Relaxed structures from a DFT study of these cases:
- C on O's site with added H near the interface of amorphous HfO2 on amorphous InGaZnO4
- C on O's site near the interface of amorphous HfO2 on amorphous InGaZnO4

They can include metastable forms and reference structures, such as a clean host or a free molecule. Learned potentials proposed many of the starting structures, and made any amorphous part.

A periodic cell (CGa20HHf40In20O159Zn20, charge +3), relaxed in r2SCAN:
261
Lattice="11 0 0 0 11 0 0 0 26.3517" pbc="T T T"
O 7.87 1.053 0.061
O 6.04 8.409 0.12
In 1.701 9.34 0.243
O 4.357 5.713 0.417
O 5.176 0.088 0.463
O 3.424 8.292 0.649
Ga 0.864 4.34 0.71
O 10.371 5.602 0.845
In 9.524 2.158 0.891
Zn 5.222 2.02 0.988
O 0.196 7.961 1.138
O 7.627 9.796 1.548
Zn 6.946 7.491 1.599
O 7.161 5.434 1.679
In 4.848 9.58 1.834
In 1.884 1.063 1.897
In 9.679 9.504 1.892
O 0.723 10.305 1.876
O 0.736 2.842 1.969
O 1.825 5.362 2.012
Zn 7.253 0.587 2.144
O 3.653 2.193 2.218
Ga 8.992 5.524 2.191
In 3.617 6.618 2.152
O 8.742 7.444 2.346
O 6.588 2.413 2.364
Ga 0.655 6.793 2.513
O 9.229 3.691 2.587
O 9.21 0.927 2.72
O 5.317 7.743 2.793
O 3.209 10.498 2.806
Zn 2.966 3.819 2.925
Zn 6.173 4.202 2.871
O 2.012 7.836 3.151
O 4.535 4.932 3.515
O 5.841 10.843 3.497
O 10.451 5.937 3.647
Ga 1.665 9.643 3.563
Zn 4.248 0.985 3.719
Zn 8.188 2.489 3.812
In 0.095 3.848 3.763
O 10.267 9.255 3.967
O 1.198 0.627 4.108
In 10.174 0.337 4.608
O 1.982 3.963 4.623
O 7.63 5.904 4.592
In 9.06 7.559 4.57
In 5.743 7.017 4.713
Ga 6.758 10.277 4.966
O 6.839 3.175 5.067
O 3.655 6.766 5.1
O 7.184 8.537 5.062
O 10.111 2.676 5.165
O 8.174 0.494 5.329
O 2.15 9.497 5.405
O 3.785 1.739 5.454
In 3.625 4.732 5.621
Ga 7.261 4.718 5.959
In 2.035 0.589 6.072
Zn 5.524 2.072 6.069
Ga 2.98 8.054 6.162
O 5.597 5.445 6.41
O 5.97 0 6.525
O 9.821 7.517 6.568
O 10.928 10.715 6.554
Zn 0.286 8.812 6.799
Ga 10.631 3.114 6.873
O 4.689 8.461 6.878
Ga 7.849 0.913 7.106
O 1.723 7.546 7.39
O 1.009 1.95 7.458
O 0.05 4.8 7.492
O 8.345 4.844 7.459
Ga 4.769 10.116 7.63
O 6.649 2.239 7.692
O 3.187 4.434 7.721
Ga 9.7 6.108 7.698
Zn 5.523 6.914 7.731
O 9.295 2.15 7.8
O 3.045 10.745 7.824
Zn 1.7 5.752 8.085
O 8.444 10.69 8.358
In 10.478 0.481 8.509
Zn 2.305 2.831 8.494
O 7.17 7.25 8.708
In 7.974 3.376 9.002
O 0.502 9.621 8.985
Zn 5.754 1.355 9.219
O 4.188 2.455 9.161
Ga 4.501 4.394 9.298
O 4.542 6.28 9.29
In 7.534 9.139 9.32
Ga 2.307 9.936 9.348
O 5.591 10.42 9.306
O 10.114 6.703 9.507
O 3.628 8.727 9.806
O 6.338 4.395 9.969
O 1.916 5.793 10.035
Ga 10.789 8.38 10.194
O 1.55 2.827 10.377
O 10.203 1.048 10.539
O 7.176 1.809 10.451
Ga 3.123 7.088 10.536
In 6.335 6.492 10.57
O 2.49 0.141 10.717
O 9.05 3.896 10.758
O 9.167 9.143 10.773
Ga 9.678 5.615 10.966
Ga 4.817 9.611 11.006
In 3.371 2.029 11.103
O 3.786 4.201 11.067
O 1.347 8.117 11.134
O 6.423 8.628 11.127
Ga 1.781 4.421 11.268
In 8.453 0.46 11.44
Zn 0.781 0.533 11.523
O 8.171 6.357 11.75
Zn 6.917 3.293 11.765
O 4.458 6.628 11.905
O 5.514 0.216 12.104
O 0.136 4.969 12.068
C 4.952 1.265 12.426
In 9.991 3.08 12.546
O 3.963 9.19 12.597
In 8.434 8.439 12.715
O 0.244 10.053 12.658
Ga 4.175 4.966 12.777
O 8.188 2.063 12.979
Ga 1.057 8.433 12.969
O 0.524 1.78 13.139
O 2.561 3.765 13.125
O 5.95 4.314 13.11
O 8.124 10.478 13.224
H 5.401 1.826 13.263
O 10.338 7.529 13.331
Zn 5.258 7.94 13.335
O 1.908 6.777 13.494
Zn 7.534 5.706 13.634
O 9.444 4.609 13.947
O 7 7.563 13.888
Hf 0.108 5.866 14.124
Zn 3.453 9.986 14.242
Zn 10.705 10.915 14.181
Hf 2.146 2.175 14.419
O 4.269 5.734 14.58
O 3.599 0.771 14.753
Hf 7.78 0.956 14.781
O 1.784 8.923 14.808
O 6.136 2.371 15.27
Hf 2.906 7.134 15.277
O 4.493 8.533 15.276
Hf 5.427 4.279 15.432
O 9.376 0.066 15.537
O 7.198 5.192 15.537
O 1.023 0.367 15.619
O 8.974 2.48 15.684
O 0.885 2.891 15.716
O 3.551 3.125 15.769
O 1.582 5.615 15.774
O 6.212 10.859 15.765
O 10.115 6.127 15.879
Hf 8.996 4.444 16.14
Hf 4.864 1.367 16.454
Hf 10.532 1.492 16.741
Hf 5.871 9.01 16.738
Hf 1.115 9.671 16.794
O 7.489 7.948 16.945
O 2.252 7.793 17.134
O 10.672 8.226 17.196
Hf 2.011 3.509 17.353
O 5.417 4.407 17.399
Hf 0.512 6.38 17.431
O 10.791 4.188 17.462
O 4.992 7.404 17.767
O 10.62 10.691 17.841
O 8.209 4.685 17.944
O 5.997 1.531 18.045
O 2.529 10.338 17.992
O 3.556 2.308 18.155
Hf 6.667 6.121 18.188
Hf 8.954 8.7 18.216
O 1.107 1.969 18.273
O 9.353 1.956 18.328
O 5.165 9.922 18.422
O 2.057 5.217 18.493
O 7.953 10.388 18.551
Hf 3.513 8.499 18.948
Hf 5.257 3.247 19.188
Hf 9.825 3.781 19.268
O 10.533 6.066 19.252
O 8.05 7.192 19.275
Hf 9.645 0.402 19.634
Hf 2.6 0.845 19.561
O 1.609 7.832 19.646
Hf 6.334 0.247 19.759
O 5.791 5.347 19.754
O 9.954 8.993 19.967
O 6.848 2.534 20.21
O 4.563 1.274 20.285
Hf 1.355 5.809 20.366
O 0.557 0.191 20.484
O 8.614 4.747 20.5
O 2.988 9.964 20.465
O 0.46 4.019 20.612
O 4.228 7.615 20.591
O 9.732 2.196 20.755
O 4.142 3.829 20.768
O 8.091 0.181 20.93
Hf 9.222 6.635 20.942
Hf 0.748 9.169 21.036
O 2.282 1.991 21.255
O 5.979 9.909 21.402
Hf 4.65 5.736 21.599
O 0.135 7.004 21.705
Hf 0.414 2.237 21.847
Hf 7.542 3.567 21.791
O 7.939 7.825 21.894
O 2.524 5.95 21.96
Hf 4.164 9.227 22.206
Hf 4.112 2.335 22.298
O 6.488 5.215 22.293
Hf 7.888 9.781 22.407
O 2.075 8.705 22.535
O 10.09 9.578 22.536
O 4.018 0.223 22.79
O 8.92 5.573 22.829
O 6.134 2.432 22.877
O 5.061 7.397 23.042
O 4.118 4.293 23.188
O 8.698 2.872 23.294
O 0.611 0.812 23.415
Hf 1.522 6.986 23.448
O 0.403 3.403 23.483
Hf 7.234 6.725 23.567
O 8.502 0.088 24.015
O 7.205 8.765 24.113
O 3.238 2.111 24.252
Hf 9.681 4.409 24.362
Hf 10.39 10.424 24.373
O 3.947 9.269 24.462
O 6.104 0.308 24.561
Hf 7.277 2.005 24.602
O 0.08 6.03 24.554
O 2.941 6.359 24.68
Hf 4.109 0.237 24.84
O 5.868 5.858 24.876
O 0.617 8.63 24.871
Hf 1.192 2.064 24.978
Hf 3.981 4.359 25.16
O 8.492 6.355 25.228
Hf 4.568 7.447 25.301
O 8.217 3.619 25.63
O 5.543 3.069 25.717
Hf 7.262 10.032 25.798
O 10.79 0.799 25.899
O 10.737 3.332 25.906
Hf 10.158 7.274 25.851
O 9.291 9.238 25.901
O 2.247 3.693 25.992
O 2.375 0.396 26.104
Zn 6.816 4.831 26.236

A periodic cell (CGa20HHf40In20O159Zn20, charge +1, net moment 2 μB), relaxed in r2SCAN:
261
Lattice="11 0 0 0 11 0 0 0 26.3517" pbc="T T T"
O 7.881 1.047 0.062
O 6.059 8.403 0.108
In 1.73 9.319 0.236
O 4.388 5.711 0.437
O 5.187 0.09 0.464
Ga 0.883 4.343 0.714
O 3.445 8.271 0.667
In 9.54 2.171 0.889
O 10.389 5.602 0.884
Zn 5.24 2.027 0.994
O 0.218 7.967 1.121
O 7.636 9.782 1.537
Zn 6.986 7.511 1.597
O 7.19 5.439 1.683
In 4.846 9.573 1.821
O 0.748 10.302 1.85
In 1.89 1.05 1.904
In 9.703 9.563 1.861
O 0.755 2.847 1.978
O 1.851 5.369 1.99
Zn 7.274 0.604 2.07
O 3.664 2.164 2.194
Ga 9.004 5.52 2.229
In 3.644 6.607 2.201
O 8.793 7.462 2.309
O 6.62 2.429 2.364
Ga 0.661 6.776 2.476
O 9.229 3.672 2.634
O 9.257 0.874 2.651
O 5.363 7.753 2.785
O 3.207 10.457 2.832
Zn 2.958 3.784 2.897
Zn 6.188 4.223 2.87
O 1.995 7.833 3.133
O 5.852 10.864 3.4
O 4.519 4.891 3.47
O 10.467 5.938 3.643
Ga 1.622 9.623 3.572
Zn 4.242 0.952 3.708
Zn 8.15 2.465 3.842
In 0.107 3.851 3.781
O 10.336 9.298 3.93
O 1.224 0.635 4.09
O 7.668 5.984 4.534
In 9.124 7.607 4.518
In 10.192 0.386 4.588
O 1.996 3.996 4.587
In 5.791 7.173 4.747
Ga 6.837 10.375 4.844
O 3.675 6.819 4.963
O 7.287 8.647 4.996
O 6.793 3.253 5.059
O 8.174 0.666 5.236
O 10.179 2.654 5.186
O 3.747 1.746 5.391
O 2.068 9.447 5.434
In 3.652 4.801 5.552
Ga 7.27 4.808 5.893
In 2.024 0.64 6.073
Zn 5.44 2.163 6.064
Ga 2.998 8.021 6.124
O 5.976 0.09 6.335
O 5.642 5.595 6.329
O 9.912 7.531 6.479
O 10.963 10.755 6.496
O 4.752 8.477 6.723
Zn 0.382 8.816 6.753
Ga 10.614 3.083 6.925
Ga 7.733 0.976 7.078
O 0.066 4.786 7.436
O 8.337 4.897 7.403
O 1.818 7.467 7.41
Ga 4.872 10.147 7.473
O 0.982 1.947 7.582
O 3.267 4.499 7.579
Ga 9.749 6.116 7.592
O 6.458 2.238 7.725
Zn 5.574 6.977 7.715
O 3.141 10.755 7.704
O 9.185 2.179 7.76
Zn 1.737 5.638 8.07
O 8.454 10.611 8.091
In 10.395 0.416 8.429
O 7.216 7.278 8.683
O 0.569 9.555 8.848
In 7.804 3.46 8.928
Zn 2.019 2.353 9.095
O 5.742 10.403 9.056
Ga 4.218 4.549 9.238
Ga 2.354 10.009 9.224
O 4.529 6.452 9.252
O 10.242 6.686 9.341
In 7.57 9.194 9.271
Zn 5.512 1.403 9.414
O 3.928 2.689 9.522
O 6.108 4.475 9.989
O 3.621 8.909 9.957
O 2.398 5.427 10.081
Ga 10.891 8.336 10.079
O 2.119 0.483 10.261
O 7.166 1.955 10.313
O 10.068 0.961 10.407
In 6.347 6.585 10.535
Ga 3.158 7.152 10.512
O 9.01 3.962 10.614
O 9.274 9.054 10.638
Ga 9.631 5.686 10.785
O 1.351 2.804 10.903
Ga 4.901 9.845 11.039
O 1.394 7.896 11.072
O 6.469 8.775 11.1
O 5.012 0.673 11.257
In 8.3 0.617 11.371
Zn 0.611 0.539 11.489
In 3.339 1.878 11.482
Ga 1.72 4.459 11.607
O 8.187 6.436 11.625
Zn 6.824 3.336 11.714
O 0.013 5.22 11.904
O 4.563 6.754 11.871
O 3.498 3.957 12.098
In 9.942 3.195 12.429
In 8.591 8.438 12.589
O 0.337 9.945 12.578
O 4.167 9.372 12.714
O 8.024 2.145 12.906
Ga 4.489 5.226 12.873
Ga 1.086 8.308 12.958
O 6.199 4.503 13.131
O 8.092 10.491 13.059
O 10.951 1.532 13.161
O 10.409 7.483 13.367
Zn 5.501 8.185 13.369
O 2.028 6.681 13.457
C 3.329 1.04 13.566
O 1.21 3.907 13.578
H 4.384 1.282 13.742
Zn 7.778 5.764 13.673
O 7.194 7.594 13.838
O 9.42 4.579 13.967
Zn 10.377 10.715 13.992
Hf 0.233 5.712 14.126
Zn 3.444 10.099 14.308
Hf 1.49 2.142 14.485
Hf 7.518 0.968 14.655
O 4.292 5.547 14.699
O 1.854 8.833 14.761
O 5.779 2.281 15.117
O 4.651 8.322 15.233
Hf 2.989 7.103 15.285
Hf 5.681 4.253 15.412
O 9.076 10.906 15.41
O 0.756 0.32 15.52
O 7.361 5.206 15.643
O 8.553 2.365 15.73
O 6.138 10.84 15.712
O 2.983 2.661 15.825
O 1.659 5.619 15.838
O 0.234 2.804 15.913
O 10.212 6.024 15.899
O 3.404 10.719 16.127
Hf 9.177 4.302 16.193
Hf 4.597 1.287 16.542
Hf 10.108 1.191 16.616
Hf 5.833 9.042 16.749
Hf 1.283 9.705 16.742
O 7.51 8.063 16.922
O 2.388 7.837 17.14
O 10.794 8.245 17.14
O 5.401 4.287 17.341
Hf 1.812 3.371 17.465
Hf 0.597 6.397 17.456
O 10.879 4.318 17.639
O 5.066 7.393 17.834
O 10.507 10.595 17.824
O 5.889 1.476 18.043
O 8.296 4.635 17.952
Hf 9.034 8.756 18.146
Hf 6.741 6.118 18.162
O 9.351 1.975 18.316
O 3.501 2.288 18.257
O 2.269 10.245 18.342
O 5.13 9.907 18.506
O 1.054 1.94 18.564
O 2.113 5.15 18.553
O 7.975 10.411 18.57
Hf 3.546 8.492 19.008
Hf 5.236 3.222 19.171
O 8.113 7.193 19.203
Hf 9.83 3.784 19.311
O 10.586 6.118 19.313
Hf 9.668 0.413 19.659
Hf 2.571 0.838 19.671
O 5.835 5.306 19.701
O 1.665 7.772 19.685
Hf 6.323 0.24 19.764
O 9.981 8.943 19.974
O 6.857 2.51 20.173
O 4.572 1.269 20.361
Hf 1.389 5.768 20.383
O 8.629 4.781 20.532
O 0.528 0.171 20.596
O 4.272 7.588 20.639
O 3.011 9.925 20.601
O 0.44 4.02 20.697
O 9.701 2.203 20.771
O 4.17 3.828 20.791
O 8.111 0.175 20.938
Hf 9.261 6.687 20.919
Hf 0.795 9.125 21.041
O 2.279 1.995 21.36
O 5.992 9.914 21.436
Hf 4.677 5.72 21.599
O 0.166 7.017 21.747
Hf 7.548 3.54 21.754
Hf 0.393 2.233 21.877
O 7.912 7.823 21.862
O 2.554 5.932 21.989
Hf 4.131 2.33 22.322
O 6.518 5.2 22.284
Hf 4.186 9.223 22.252
Hf 7.907 9.773 22.404
O 2.086 8.686 22.593
O 10.081 9.553 22.563
O 4.037 0.219 22.832
O 6.163 2.417 22.875
O 8.962 5.629 22.857
O 5.091 7.381 23.082
O 4.154 4.285 23.211
O 8.714 2.89 23.275
O 0.618 0.81 23.446
O 0.414 3.398 23.513
Hf 1.537 6.964 23.46
Hf 7.255 6.717 23.561
O 8.52 0.106 24.017
O 7.257 8.754 24.118
O 3.263 2.112 24.287
Hf 9.696 4.417 24.355
Hf 10.404 10.416 24.375
O 3.965 9.261 24.502
O 6.124 0.299 24.563
Hf 7.306 1.991 24.589
O 0.1 6.019 24.598
O 2.958 6.337 24.703
Hf 4.126 0.235 24.866
O 5.895 5.835 24.882
O 0.618 8.624 24.881
Hf 1.208 2.061 25.001
Hf 4.01 4.348 25.18
O 8.494 6.336 25.26
Hf 4.587 7.419 25.317
O 8.249 3.597 25.631
O 5.576 3.058 25.722
Hf 7.275 10.021 25.791
O 10.794 0.807 25.915
O 10.755 3.344 25.919
Hf 10.159 7.271 25.868
O 9.306 9.247 25.906
O 2.271 3.684 26.009
O 2.382 0.384 26.109
Zn 6.869 4.838 26.236

A periodic cell (CGa20HHf40In20O159Zn20, charge +3), relaxed in r2SCAN:
261
Lattice="11 0 0 0 11 0 0 0 26.3517" pbc="T T T"
O 8.028 1.029 0.092
O 6.186 8.356 0.108
In 1.86 9.285 0.276
O 5.339 0.061 0.43
O 4.564 5.634 0.385
O 3.569 8.211 0.636
Ga 0.972 4.335 0.698
O 10.39 5.51 0.719
Zn 5.324 2.001 1.007
In 9.662 2.119 0.956
O 0.331 7.862 1.179
O 7.725 9.763 1.545
Zn 7.048 7.481 1.629
O 7.239 5.413 1.76
In 4.947 9.575 1.796
In 1.947 1.023 1.892
O 1.913 5.4 1.944
In 9.781 9.477 1.909
O 0.844 10.224 1.88
O 0.852 2.845 1.977
Zn 7.372 0.589 2.099
Ga 9.1 5.481 2.12
In 3.773 6.529 2.108
O 3.722 2.157 2.159
O 6.691 2.401 2.397
O 8.827 7.402 2.381
O 9.288 3.644 2.605
Ga 0.805 6.789 2.616
O 9.348 0.815 2.686
Zn 2.973 3.765 2.844
O 5.393 7.756 2.783
O 3.297 10.484 2.758
Zn 6.25 4.18 2.995
O 2.176 7.793 3.26
O 5.892 10.877 3.401
O 4.526 4.862 3.467
O 10.51 5.9 3.619
Ga 1.777 9.633 3.56
Zn 4.308 1 3.695
In 0.114 3.8 3.77
Zn 8.231 2.48 3.925
O 10.383 9.212 3.976
O 1.254 0.652 4.069
O 1.986 4.01 4.519
In 10.23 0.308 4.601
In 9.116 7.542 4.57
In 5.801 7.357 4.769
O 7.452 6.064 4.897
Ga 6.862 10.441 4.866
O 6.787 3.301 5.043
O 7.353 8.729 4.957
O 10.104 2.664 5.162
O 3.886 6.678 5.235
O 8.205 0.692 5.28
O 2.359 9.588 5.342
O 3.787 1.884 5.365
In 3.658 4.606 5.542
In 2.064 0.67 6.043
Ga 3.013 8.051 6.048
Zn 5.503 2.142 6.085
Ga 7.12 4.744 6.131
O 5.956 0.1 6.362
O 0.009 10.697 6.492
O 9.813 7.494 6.561
O 4.771 8.532 6.715
Zn 0.253 8.793 6.835
Ga 10.566 3.114 6.891
O 5.458 5.036 6.956
Ga 7.755 0.955 7.128
O 1.743 7.549 7.242
O 0.966 1.967 7.444
O 2.999 4.396 7.545
O 8.294 4.849 7.54
O 10.985 4.814 7.455
Ga 4.805 10.194 7.505
Ga 9.643 6.104 7.711
Zn 5.42 6.995 7.691
O 6.512 2.232 7.752
O 9.21 2.168 7.787
O 3.086 10.823 7.752
Zn 1.655 5.767 7.953
O 8.453 10.592 8.139
In 10.43 0.453 8.42
Zn 2.159 2.903 8.603
Ga 4.605 4.484 8.729
O 7.036 7.329 8.696
O 0.447 9.532 8.87
In 7.879 3.378 9.04
O 5.663 10.437 9.109
O 4.385 6.329 9.204
Ga 2.237 10.021 9.232
O 4.029 2.775 9.344
In 7.454 9.22 9.315
Zn 5.503 1.432 9.463
O 9.953 6.72 9.495
O 3.557 8.866 9.782
O 6.179 4.47 9.927
O 1.94 5.782 9.905
Ga 10.698 8.381 10.147
O 10.065 0.975 10.39
O 7.154 1.883 10.392
O 1.311 2.945 10.39
Ga 3.001 7.199 10.439
O 2.074 0.344 10.451
In 6.154 6.563 10.493
O 9.081 9.13 10.733
O 8.804 3.986 10.856
Ga 9.366 5.737 10.98
Ga 4.704 9.963 10.956
O 1.248 8.043 11.084
In 3.122 2.025 11.226
Ga 1.424 4.588 11.167
O 6.259 8.794 11.185
O 4.788 0.798 11.274
In 8.363 0.567 11.404
Zn 0.525 0.455 11.521
Zn 6.75 3.316 11.753
O 7.871 6.494 11.785
O 4.343 6.673 11.831
O 10.85 5.2 11.971
O 2.931 4.006 12.153
O 3.809 9.394 12.485
In 9.781 3.242 12.684
In 8.299 8.471 12.692
O 0.175 9.944 12.652
Ga 4.136 5.143 12.859
Ga 0.865 8.297 12.925
O 7.973 2.117 12.966
O 10.923 1.508 13.137
O 5.821 4.355 13.129
Zn 5.166 8.151 13.062
O 8.114 10.523 13.155
O 10.126 7.517 13.307
H 4.461 1.802 13.537
O 1.719 6.718 13.496
Zn 7.264 5.835 13.74
O 0.521 3.834 13.965
O 8.943 4.727 13.991
C 3.552 1.714 14.134
O 6.797 7.795 14.07
Zn 10.333 10.688 14.114
Hf 10.897 5.764 14.168
Zn 3.226 9.973 14.166
Hf 1.38 2.135 14.482
Hf 7.632 1.005 14.695
O 4.024 5.571 14.676
O 1.654 8.896 14.836
O 3.375 2.893 14.944
O 3.659 0.625 15.048
O 4.317 8.382 14.968
Hf 2.743 7.086 15.268
O 6.062 2.224 15.431
O 0.753 0.31 15.531
Hf 5.204 4.065 15.482
O 6.339 10.623 15.522
O 9.131 10.988 15.585
O 8.88 2.46 15.685
O 6.78 5.325 15.66
O 1.315 5.694 15.785
O 9.771 6.078 15.894
Hf 5.939 8.715 16.132
Hf 8.614 4.399 16.165
O 0.923 2.639 16.387
Hf 10.26 1.314 16.73
Hf 5.053 0.771 16.785
Hf 1.088 9.569 16.808
O 7.616 8.032 16.966
O 2.352 7.844 17.134
O 4.477 3.951 17.338
O 10.679 8.13 17.256
Hf 0.205 6.15 17.385
O 10.171 4.315 17.532
Hf 2.375 3.267 17.614
O 5.111 7.368 17.568
O 4.927 9.912 17.579
O 7.319 4.359 17.832
O 3.509 1.59 17.912
O 10.528 10.597 17.857
Hf 6.782 6.333 18.13
O 6.224 1.525 18.161
Hf 9.009 8.838 18.247
O 2.292 10.24 18.187
O 1.893 5.08 18.436
O 9.607 1.907 18.517
Hf 3.591 8.532 18.797
O 8.022 10.493 18.809
O 1.339 2.385 19.03
Hf 5.752 3.428 19.081
O 8.287 7.146 19.229
O 10.723 6.02 19.393
Hf 10.399 3.628 19.45
O 5.86 5.491 19.628
Hf 2.783 0.764 19.701
O 1.775 7.873 19.721
Hf 9.879 0.349 19.838
Hf 6.663 0.49 20.043
O 10.035 9.096 20.025
O 4.767 1.279 20.328
O 7.108 2.535 20.318
O 8.846 4.564 20.319
Hf 1.577 5.894 20.337
O 3.45 9.943 20.382
O 4.401 7.586 20.453
O 0.813 0.083 20.573
O 4.446 3.808 20.629
O 10.052 2.164 20.933
Hf 9.389 6.449 20.941
O 0.706 4.153 20.961
Hf 0.823 9.088 21.118
O 8.372 0.302 21.202
O 2.545 1.934 21.428
O 6.262 9.902 21.412
Hf 4.831 5.749 21.508
O 0.276 6.998 21.741
Hf 7.902 3.573 21.891
O 2.741 5.985 21.947
O 8.198 7.738 21.909
Hf 0.719 2.299 22.022
Hf 4.398 9.199 22.131
O 6.702 5.202 22.151
Hf 4.381 2.342 22.255
O 2.281 8.699 22.51
Hf 8.126 9.697 22.467
O 10.288 9.522 22.62
O 4.255 0.19 22.774
O 9.082 5.333 22.752
O 6.412 2.46 22.896
O 5.268 7.355 22.957
O 4.311 4.268 23.111
Hf 1.722 6.969 23.44
O 0.794 0.794 23.51
O 8.955 2.809 23.457
Hf 7.385 6.661 23.523
O 0.669 3.41 23.647
O 7.35 8.702 24.112
O 8.682 10.988 24.103
O 3.461 2.115 24.282
O 4.155 9.214 24.438
Hf 9.842 4.406 24.507
Hf 10.574 10.412 24.459
O 6.287 0.306 24.559
O 0.275 6.019 24.55
Hf 7.438 2.019 24.672
O 3.13 6.297 24.662
Hf 4.289 0.196 24.809
O 6.039 5.806 24.827
O 0.798 8.608 24.9
Hf 1.393 2.013 25.075
Hf 4.107 4.294 25.091
O 8.707 6.338 25.094
Hf 4.752 7.405 25.27
O 5.687 3.046 25.732
O 8.315 3.662 25.718
Hf 10.331 7.263 25.84
Hf 7.408 10.003 25.796
O 10.981 0.737 26.007
O 10.866 3.238 25.953
O 2.393 3.682 26.024
O 9.45 9.192 25.952
O 2.551 0.328 26.094
Zn 6.804 4.776 26.334
